First-principles data

When KRbInCuCl6 (R-3m) (2 + 2 superlattice) is calculated with PBEsol, the volume is 24.8 Å³ per atom. We ran r2SCAN on MgAlGaSe4 (P222) (SL with (m, n) = (3, 3)) and found that its volume is 25.3 Å³ per atom. We ran SevenNet-0 (machine-learned potential) on FeIr2Co (P4/mmm) and found that its volume is 12.8 Å³ per atom. When Cd3S2Se (Cc) is calculated with PBEsol (remark: doubtful: two programs disagree under PBEsol), the volume is 25.9 Å³ per atom. We ran MACE-MPA-0+D3(BJ) (machine-learned potential) on BaSrOTe (Pma2) (SL with (m, n) = (2, 2)) and found that its volume is 29.4 Å³ per atom. When NbNi2 (Immm) is calculated with WC, the volume is 12.7 Å³ per atom. We ran PBEsol on CsBiTe2 (R3m) and found that its volume is 39.8 Å³ per atom. We ran vdW-DF3-opt1 on TaTi (P-6m2) (SL with (m, n) = (1, 1)) and found that its volume is 17.5 Å³ per atom.